DFT results

* Hg2 Pb1 Se1 Te2 (space group P3m1, trigonal): SevenNet-0 (machine-learned potential) single-crystal elastic constant C44 3.75 GPa, ν (Hill average) 0.409, polycrystalline longitudinal sound velocity 2.352 km s⁻¹, shear sound speed (polycrystalline) 0.923 km s⁻¹, elastic Debye temperature θ_D 92.88 K
* Ag1 Sc1 Si1 (space group P-62m, hexagonal): MACE-MPA-0 (machine-learned potential) single-crystal elastic constant C44 76.71 GPa, ν (Hill average) 0.239, polycrystalline longitudinal sound velocity 5.707 km s⁻¹, shear sound speed (polycrystalline) 3.344 km s⁻¹, elastic Debye temperature θ_D 421.5 K
* Ni3Tl2Se2 (space group R-3m): PET-OMat-S (machine-learned potential) single-crystal elastic constant C44 30.99 GPa, ν (Hill average) 0.301, polycrystalline longitudinal sound velocity 2.988 km s⁻¹, shear sound speed (polycrystalline) 1.595 km s⁻¹, elastic Debye temperature θ_D 199.3 K
* Nb3WMo4 (space group P4/mmm): MACE-MPA-0 (machine-learned potential) single-crystal elastic constant C44 59.31 GPa, ν (Hill average) 0.351, polycrystalline longitudinal sound velocity 6.172 km s⁻¹, shear sound speed (polycrystalline) 2.953 km s⁻¹, elastic Debye temperature θ_D 387.4 K
* Ag2 Fe6 Pd1 Pt1 (space group P4mm, tetragonal): EAM (force field) (remark: doubtful: it relaxed to a cell whose proportions differ from the given one's by over 8%) single-crystal elastic constant C44 87.88 GPa, ν (Hill average) 0.358, polycrystalline longitudinal sound velocity 4.354 km s⁻¹, shear sound speed (polycrystalline) 2.048 km s⁻¹, elastic Debye temperature θ_D 289.1 K
* Ta4V6PbSi (space group P-3m1): PET-OMat-S (machine-learned potential) single-crystal elastic constant C44 71.28 GPa, ν (Hill average) 0.330, polycrystalline longitudinal sound velocity 4.913 km s⁻¹, shear sound speed (polycrystalline) 2.472 km s⁻¹, elastic Debye temperature θ_D 329.8 K
* Cd1 Cr1 I6 Tl1 (space group P312, trigonal): SevenNet-0 (machine-learned potential) single-crystal elastic constant C44 5.84 GPa, ν (Hill average) 0.348, polycrystalline longitudinal sound velocity 2.146 km s⁻¹, shear sound speed (polycrystalline) 1.037 km s⁻¹, elastic Debye temperature θ_D 100.3 K
* Na2LiMnH6 (space group P-3m1): PET-OMat-S (machine-learned potential) single-crystal elastic constant C44 3.44 GPa, ν (Hill average) 0.294, polycrystalline longitudinal sound velocity 4.605 km s⁻¹, shear sound speed (polycrystalline) 2.489 km s⁻¹, elastic Debye temperature θ_D 367.0 K
* Al3 Ga2 Ni1 Sc3 (space group P-62m, hexagonal): SevenNet-l3i5 (machine-learned potential) single-crystal elastic constant C44 47.35 GPa, ν (Hill average) 0.334, polycrystalline longitudinal sound velocity 5.621 km s⁻¹, shear sound speed (polycrystalline) 2.807 km s⁻¹, elastic Debye temperature θ_D 362.5 K
* As1 Ba4 I1 Te2 (space group I4/mmm, tetragonal), constrained to the Ba4SbTe2I lattice: PET-MAD-S 1.6 (machine-learned potential) single-crystal elastic constant C44 11.37 GPa, ν (Hill average) 0.229, polycrystalline longitudinal sound velocity 3.019 km s⁻¹, shear sound speed (polycrystalline) 1.791 km s⁻¹, elastic Debye temperature θ_D 166.8 K
* Mg2SiTe4 (space group I-42m): WC (remark: doubtful: the differences between the cells may be largely numerical noise or rounding) single-crystal elastic constant C44 16.39 GPa
* Cu1 Pd7 (space group I4/mmm, tetragonal): SevenNet-l3i5 (machine-learned potential) single-crystal elastic constant C44 81.74 GPa, ν (Hill average) 0.356, polycrystalline longitudinal sound velocity 4.493 km s⁻¹, shear sound speed (polycrystalline) 2.124 km s⁻¹, elastic Debye temperature θ_D 288.1 K
* Ge1 Pt3 Sc1 (space group P4mm, tetragonal): MACE-MPA-0 (machine-learned potential) single-crystal elastic constant C44 28.88 GPa, ν (Hill average) 0.335, polycrystalline longitudinal sound velocity 3.710 km s⁻¹, shear sound speed (polycrystalline) 1.849 km s⁻¹, elastic Debye temperature θ_D 232.7 K
* Al2 B2 Ni1 (space group P4/mbm, tetragonal): HSE06 hybrid DFT single-crystal elastic constant C44 71.45 GPa, ν (Hill average) 0.243, polycrystalline longitudinal sound velocity 8.749 km s⁻¹, shear sound speed (polycrystalline) 5.094 km s⁻¹, elastic Debye temperature θ_D 790.8 K
* Sr4CaCu (space group P4/mmm): HSEsol single-crystal elastic constant C44 7.08 GPa, ν (Hill average) 0.332, polycrystalline longitudinal sound velocity 2.799 km s⁻¹, shear sound speed (polycrystalline) 1.403 km s⁻¹, elastic Debye temperature θ_D 134.3 K
* Ge1 S1 Se1 (space group P4/mbm, tetragonal): SevenNet-l3i5 (machine-learned potential) single-crystal elastic constant C44 16.41 GPa, ν (Hill average) 0.362, polycrystalline longitudinal sound velocity 4.420 km s⁻¹, shear sound speed (polycrystalline) 2.054 km s⁻¹, elastic Debye temperature θ_D 246.0 K
* Hf1 Sb1 Y1 (space group P4/nmm, tetragonal): PET-MAD-S 1.6 (machine-learned potential) single-crystal elastic constant C44 37.88 GPa, ν (Hill average) 0.293, polycrystalline longitudinal sound velocity 3.839 km s⁻¹, shear sound speed (polycrystalline) 2.077 km s⁻¹, elastic Debye temperature θ_D 235.6 K
* Al1 As1 H1 Rb1 (space group P6_3mc, hexagonal): MACE-MPA-0+D3(BJ) (machine-learned potential) single-crystal elastic constant C44 22.37 GPa, ν (Hill average) 0.267, polycrystalline longitudinal sound velocity 4.395 km s⁻¹, shear sound speed (polycrystalline) 2.478 km s⁻¹, elastic Debye temperature θ_D 290.1 K
* Li3PdGa2Al3 (space group P-62m): DFT (PBEsol) single-crystal elastic constant C44 23.99 GPa, ν (Hill average) 0.276, polycrystalline longitudinal sound velocity 5.337 km s⁻¹, shear sound speed (polycrystalline) 2.970 km s⁻¹, elastic Debye temperature θ_D 398.0 K
* Co1 Nb1 Ru3 Ti3 (space group P4mm, tetragonal): CHGNet 0.3.0 (machine-learned potential) single-crystal elastic constant C44 4.21 GPa, ν (Hill average) 0.470, polycrystalline longitudinal sound velocity 4.839 km s⁻¹, shear sound speed (polycrystalline) 1.145 km s⁻¹, elastic Debye temperature θ_D 158.9 K
* Au2 F6 Ti1 (space group P-31m, trigonal): PET-MAD-S 1.6+D3(BJ) (machine-learned potential) (remark: doubtful: the cell is unstable against strain in DFT) single-crystal elastic constant C44 8.14 GPa, ν (Hill average) 0.438, polycrystalline longitudinal sound velocity 3.605 km s⁻¹, shear sound speed (polycrystalline) 1.201 km s⁻¹, elastic Debye temperature θ_D 171.4 K
* Ag1 Ga3 Sr1 (space group I4mm, tetragonal): PET-OMat-S (machine-learned potential) single-crystal elastic constant C44 21.63 GPa, ν (Hill average) 0.314, polycrystalline longitudinal sound velocity 3.548 km s⁻¹, shear sound speed (polycrystalline) 1.847 km s⁻¹, elastic Debye temperature θ_D 218.7 K
* Mo3 W5 (space group P4/mmm, tetragonal): r2SCAN meta-GGA single-crystal elastic constant C44 136.2 GPa, ν (Hill average) 0.285, polycrystalline longitudinal sound velocity 5.643 km s⁻¹, shear sound speed (polycrystalline) 3.093 km s⁻¹, elastic Debye temperature θ_D 409.1 K
* CrNiGe (space group P63/mmc): PET-OMat-S (machine-learned potential) (remark: not the ground state) single-crystal elastic constant C44 64.50 GPa, ν (Hill average) 0.248, polycrystalline longitudinal sound velocity 5.093 km s⁻¹, shear sound speed (polycrystalline) 2.950 km s⁻¹, elastic Debye temperature θ_D 417.0 K
* Al10 Cu2 Nb1 Ta1 Ti2 (space group I4/mmm, tetragonal): MACE-MPA-0 (machine-learned potential) single-crystal elastic constant C44 87.33 GPa, ν (Hill average) 0.262, polycrystalline longitudinal sound velocity 6.947 km s⁻¹, shear sound speed (polycrystalline) 3.944 km s⁻¹, elastic Debye temperature θ_D 526.1 K
* Au1 Nb1 Rh1 Zn1 (space group I-4m2, tetragonal): PET-OMat-S (machine-learned potential) single-crystal elastic constant C44 49.15 GPa, ν (Hill average) 0.378
* Ti3Co2Cu3 (space group P-62m): EAM (force field) single-crystal elastic constant C44 67.82 GPa, ν (Hill average) 0.357, polycrystalline longitudinal sound velocity 4.683 km s⁻¹, shear sound speed (polycrystalline) 2.206 km s⁻¹, elastic Debye temperature θ_D 303.6 K
* Cd2 Hg1 Se3 (space group P3m1, trigonal): DFT (PBEsol) single-crystal elastic constant C44 12.87 GPa, ν (Hill average) 0.370, polycrystalline longitudinal sound velocity 3.339 km s⁻¹, shear sound speed (polycrystalline) 1.515 km s⁻¹, elastic Debye temperature θ_D 166.4 K
* Ba1 Cu2 P2 Sn1 (space group P-3m1, trigonal): SevenNet-0 (machine-learned potential) single-crystal elastic constant C44 24.85 GPa, ν (Hill average) 0.345, polycrystalline longitudinal sound velocity 4.261 km s⁻¹, shear sound speed (polycrystalline) 2.071 km s⁻¹, elastic Debye temperature θ_D 251.7 K
* Ni1 Pt2 Si3 Ti3 (space group P3m1, trigonal): PET-OMat-S (machine-learned potential) single-crystal elastic constant C44 70.43 GPa, ν (Hill average) 0.296, polycrystalline longitudinal sound velocity 5.806 km s⁻¹, shear sound speed (polycrystalline) 3.127 km s⁻¹, elastic Debye temperature θ_D 410.5 K
* Ga5 N2 P1 Sb2 (space group R3m, rhombohedral): PET-MAD-S 1.6 (machine-learned potential) single-crystal elastic constant C44 31.90 GPa, ν (Hill average) 0.344, polycrystalline longitudinal sound velocity 4.394 km s⁻¹, shear sound speed (polycrystalline) 2.142 km s⁻¹, elastic Debye temperature θ_D 266.3 K
* Cl1 H1 Na2 (space group P4/mmm, tetragonal): PET-OMAD-S (machine-learned potential) single-crystal elastic constant C44 12.23 GPa, ν (Hill average) 0.234, polycrystalline longitudinal sound velocity 5.041 km s⁻¹, shear sound speed (polycrystalline) 2.971 km s⁻¹, elastic Debye temperature θ_D 364.6 K